First-principles data

Q: What does r2SCAN+rVV10 shifted to the HSE06 gap give for trigonal K3PbMg2Cl9 (space group P-3m1, #164)?
A: The refractive index in the long-wavelength limit is 1.72, the ε_inf is 2.96, the n(589 nm) is 1.75, the long-wavelength birefringence is 0.036, the optical birefringence at 589 nm is 0.040 and the Vd is 32.

Q: What does r2SCAN+rVV10 give for triclinic C13H16N2S (space group P-1, #2)?
A: The C 2p electron count per atom (filled states) is 2.8, the VBM-referenced center of mass of the occupied C 2p partial DOS is -5.05 eV, the H 1s electron count per atom (filled states) is 0.7, the VBM-referenced center of mass of the occupied H 1s partial DOS is -5.54 eV, the N 2p electron count per atom (filled states) is 3.5 and the VBM-referenced center of mass of the occupied N 2p partial DOS is -6.01 eV.

Q: What does r2SCAN give for tetragonal La2CoZnC (space group P4/mmm, #123)?
A: The formation energy per atom is -0.25 eV/atom.

Task: estimate the r2SCAN result for tetragonal bismuth copper oxysulfide (space group P4/nmm, #129).
Answer: bulk modulus B 95 GPa

Task: estimate the r2SCAN+U+rVV10 result for trigonal Tl2CuVCl6 (space group P-3m1, #164).
Answer: mean Bader charge on thallium atoms 0.80 e, mean Bader charge on copper atoms 0.73 e, mean Bader charge on vanadium atoms 1.72 e and mean Bader charge on chlorine atoms -0.68 e

Q: What does HSE06 give for monoclinic LaCm3(PO4)4 (space group Cm, #8)?
A: The calculated electronic band gap Eg with SOC included is 6.00 eV.

Task: estimate the r2SCAN result for ZrCo4Ag (space group F-43m).
Answer: volume magnetization μ0M 0.85 T and spin polarization at EF -50 %

Task: estimate the r2SCAN result for hexagonal LuZn3As3 (space group P6_3/mmc, #194).
Answer: electron effective mass 0.36 m₀

Task: estimate the r2SCAN result for monoclinic Ag6Te2Se (space group C2/m, #12).
Answer: CIELAB lightness L* 64, color coordinate a* 0.00, b* 2 and chroma (C*ab) 2

Q: What does r2SCAN give for monoclinic Gd2HgO4 (space group C2/m, #12)?
A: The electron effective mass is 1.30 m₀.

Task: estimate the r2SCAN result for monoclinic Mn3FeB4 (space group Pm, #6).
Answer: stiffness coefficient c46 -5.9 GPa

Task: estimate the r2SCAN+U+rVV10 result for Co5FeO12 (space group C2/m).
Answer: shortest Co–O distance 1.87 angstrom and shortest Fe–O distance 1.87 angstrom